Calculated properties

When Nb3SnH2 (No. 40) is calculated with r²SCAN, the plasma energy is 4.05 eV, the Fermi velocity v_F (rms) is 5.12 ×10⁵ m/s, the figure of merit ρ_0λ is 15.6 ×10⁻¹⁶ Ω m², the smallest principal plasma frequency is 4.04 eV, the max. plasma freq. is 4.06 eV and the ρλ along the most favorable axis is 15.4 ×10⁻¹⁶ Ω m².
We ran r²SCAN on La4RuGa (No. 15) and found that its plasma energy is 1.83 eV, its Fermi velocity v_F (rms) is 2.47 ×10⁵ m/s, its figure of merit ρ_0λ is 39.3 ×10⁻¹⁶ Ω m², its smallest principal plasma frequency is 1.66 eV, its max. plasma freq. is 2.09 eV and its ρλ along the most favorable axis is 30.7 ×10⁻¹⁶ Ω m².
We ran r²SCAN on Sm2Co15Ga2 (No. 166) and found that its plasma energy is 3.17 eV, its Fermi velocity v_F (rms) is 2.75 ×10⁵ m/s, its figure of merit ρ_0λ is 17.9 ×10⁻¹⁶ Ω m², its smallest principal plasma frequency is 2.96 eV, its max. plasma freq. is 3.55 eV and its ρλ along the most favorable axis is 16.3 ×10⁻¹⁶ Ω m².
When Ti3Nb (P63/mmc) is calculated with r²SCAN, the plasma energy is 4.05 eV, the Fermi velocity v_F (rms) is 2.54 ×10⁵ m/s, the figure of merit ρ_0λ is 8.38 ×10⁻¹⁶ Ω m², the smallest principal plasma frequency is 4.02 eV, the max. plasma freq. is 4.12 eV and the ρλ along the most favorable axis is 7.39 ×10⁻¹⁶ Ω m².
We ran r²SCAN on Hf4BCS2 (No. 10) and found that its plasma energy is 4.33 eV, its Fermi velocity v_F (rms) is 6.27 ×10⁵ m/s, its figure of merit ρ_0λ is 17.6 ×10⁻¹⁶ Ω m², its smallest principal plasma frequency is 2.41 eV, its max. plasma freq. is 5.18 eV and its ρλ along the most favorable axis is 12.7 ×10⁻¹⁶ Ω m².
We ran r²SCAN on Sc8CO4N3 (No. 166) and found that its plasma energy is 5.33 eV, its Fermi velocity v_F (rms) is 7.28 ×10⁵ m/s, its figure of merit ρ_0λ is 12.8 ×10⁻¹⁶ Ω m², its smallest principal plasma frequency is 4.98 eV, its max. plasma freq. is 5.50 eV and its ρλ along the most favorable axis is 12.4 ×10⁻¹⁶ Ω m².
When Zr3PTe3 (No. 11) is calculated with r²SCAN+rVV10, the plasma energy is 2.52 eV, the Fermi velocity v_F (rms) is 3.86 ×10⁵ m/s, the figure of merit ρ_0λ is 31.7 ×10⁻¹⁶ Ω m², the smallest principal plasma frequency is 1.22 eV, the max. plasma freq. is 3.54 eV and the ρλ along the most favorable axis is 18.0 ×10⁻¹⁶ Ω m².
When Au4In (No. 12) is calculated with r²SCAN, the plasma energy is 8.24 eV, the Fermi velocity v_F (rms) is 12.9 ×10⁵ m/s, the figure of merit ρ_0λ is 9.66 ×10⁻¹⁶ Ω m², the smallest principal plasma frequency is 8.19 eV, the max. plasma freq. is 8.29 eV and the ρλ along the most favorable axis is 9.59 ×10⁻¹⁶ Ω m².
We ran r²SCAN on Ca2Ru2GeSi (No. 99) and found that its plasma energy is 2.28 eV, its Fermi velocity v_F (rms) is 3.48 ×10⁵ m/s, its figure of merit ρ_0λ is 35.0 ×10⁻¹⁶ Ω m², its smallest principal plasma frequency is 1.23 eV, its max. plasma freq. is 2.66 eV and its ρλ along the most favorable axis is 26.8 ×10⁻¹⁶ Ω m².
When Ca2Zn4GaAl3 (No. 115) is calculated with r²SCAN, the plasma energy is 6.16 eV, the Fermi velocity v_F (rms) is 9.04 ×10⁵ m/s, the figure of merit ρ_0λ is 12.1 ×10⁻¹⁶ Ω m², the smallest principal plasma frequency is 5.81 eV, the max. plasma freq. is 6.32 eV and the ρλ along the most favorable axis is 11.4 ×10⁻¹⁶ Ω m².
We ran r²SCAN on FeCoNi3 (No. 63) and found that its plasma energy is 6.35 eV, its Fermi velocity v_F (rms) is 5.33 ×10⁵ m/s, its figure of merit ρ_0λ is 8.90 ×10⁻¹⁶ Ω m², its smallest principal plasma frequency is 6.30 eV, its max. plasma freq. is 6.43 eV and its ρλ along the most favorable axis is 8.23 ×10⁻¹⁶ Ω m².
We ran r²SCAN on Rh6CuZn5 (Immm) and found that its plasma energy is 5.25 eV, its Fermi velocity v_F (rms) is 4.04 ×10⁵ m/s, its figure of merit ρ_0λ is 8.37 ×10⁻¹⁶ Ω m², its smallest principal plasma frequency is 4.90 eV, its max. plasma freq. is 5.65 eV and its ρλ along the most favorable axis is 7.59 ×10⁻¹⁶ Ω m².
We ran r²SCAN on La2Ni4GeP3 (No. 115) and found that its plasma energy is 3.73 eV, its Fermi velocity v_F (rms) is 3.99 ×10⁵ m/s, its figure of merit ρ_0λ is 15.0 ×10⁻¹⁶ Ω m², its smallest principal plasma frequency is 2.69 eV, its max. plasma freq. is 4.15 eV and its ρλ along the most favorable axis is 12.3 ×10⁻¹⁶ Ω m².
We ran r²SCAN on SrCu5Ge2 (No. 71) and found that its plasma energy is 5.28 eV, its Fermi velocity v_F (rms) is 6.87 ×10⁵ m/s, its figure of merit ρ_0λ is 12.8 ×10⁻¹⁶ Ω m², its smallest principal plasma frequency is 4.74 eV, its max. plasma freq. is 5.56 eV and its ρλ along the most favorable axis is 11.7 ×10⁻¹⁶ Ω m².
When GaAlBi (No. 11) is calculated with r²SCAN, the plasma energy is 6.84 eV, the Fermi velocity v_F (rms) is 10.8 ×10⁵ m/s, the figure of merit ρ_0λ is 12.1 ×10⁻¹⁶ Ω m², the smallest principal plasma frequency is 5.40 eV, the max. plasma freq. is 8.45 eV and the ρλ along the most favorable axis is 8.43 ×10⁻¹⁶ Ω m².
When YRhAl4 (No. 63) is calculated with r²SCAN, the plasma energy is 4.51 eV, the Fermi velocity v_F (rms) is 7.08 ×10⁵ m/s, the figure of merit ρ_0λ is 18.0 ×10⁻¹⁶ Ω m², the smallest principal plasma frequency is 2.66 eV, the max. plasma freq. is 5.66 eV and the ρλ along the most favorable axis is 11.3 ×10⁻¹⁶ Ω m².
We ran r²SCAN on Ta3RuB7 (Cmcm) and found that its plasma energy is 4.05 eV, its Fermi velocity v_F (rms) is 5.32 ×10⁵ m/s, its figure of merit ρ_0λ is 17.1 ×10⁻¹⁶ Ω m², its smallest principal plasma frequency is 3.72 eV, its max. plasma freq. is 4.41 eV and its ρλ along the most favorable axis is 14.6 ×10⁻¹⁶ Ω m².
We ran r²SCAN on Li2AgSn (No. 216) and found that its plasma energy is 6.66 eV, its Fermi velocity v_F (rms) is 10.7 ×10⁵ m/s and its figure of merit ρ_0λ is 12.1 ×10⁻¹⁶ Ω m².
When NbPt7 (C2/m) is calculated with r²SCAN, the plasma energy is 3.73 eV, the Fermi velocity v_F (rms) is 3.48 ×10⁵ m/s, the figure of merit ρ_0λ is 13.6 ×10⁻¹⁶ Ω m², the smallest principal plasma frequency is 3.32 eV, the max. plasma freq. is 4.07 eV and the ρλ along the most favorable axis is 11.8 ×10⁻¹⁶ Ω m².
When Li2ScSbO (No. 123) is calculated with r²SCAN, the plasma energy is 1.34 eV, the Fermi velocity v_F (rms) is 6.77 ×10⁵ m/s, the figure of merit ρ_0λ is 186 ×10⁻¹⁶ Ω m², the smallest principal plasma frequency is 0.91 eV, the max. plasma freq. is 1.51 eV and the ρλ along the most favorable axis is 144 ×10⁻¹⁶ Ω m².
When NbIr2Te6 (No. 12) is calculated with r²SCAN+rVV10, the plasma energy is 2.79 eV, the Fermi velocity v_F (rms) is 4.00 ×10⁵ m/s, the figure of merit ρ_0λ is 27.3 ×10⁻¹⁶ Ω m², the smallest principal plasma frequency is 2.06 eV, the max. plasma freq. is 3.70 eV and the ρλ along the most favorable axis is 16.6 ×10⁻¹⁶ Ω m².
We ran r²SCAN on Cr2CoB2 (Cmmm) and found that its plasma energy is 3.62 eV, its Fermi velocity v_F (rms) is 3.22 ×10⁵ m/s, its figure of merit ρ_0λ is 13.5 ×10⁻¹⁶ Ω m², its smallest principal plasma frequency is 2.90 eV, its max. plasma freq. is 4.19 eV and its ρλ along the most favorable axis is 10.3 ×10⁻¹⁶ Ω m².
When ScMnGa2 (Cmcm) is calculated with r²SCAN, the plasma energy is 3.82 eV, the Fermi velocity v_F (rms) is 4.38 ×10⁵ m/s, the figure of merit ρ_0λ is 15.7 ×10⁻¹⁶ Ω m², the smallest principal plasma frequency is 3.38 eV, the max. plasma freq. is 4.28 eV and the ρλ along the most favorable axis is 11.5 ×10⁻¹⁶ Ω m².
When Cr2RuRh (Cm) is calculated with r²SCAN, the plasma energy is 4.99 eV, the Fermi velocity v_F (rms) is 4.24 ×10⁵ m/s, the figure of merit ρ_0λ is 9.01 ×10⁻¹⁶ Ω m², the smallest principal plasma frequency is 3.10 eV, the max. plasma freq. is 6.65 eV and the ρλ along the most favorable axis is 5.35 ×10⁻¹⁶ Ω m².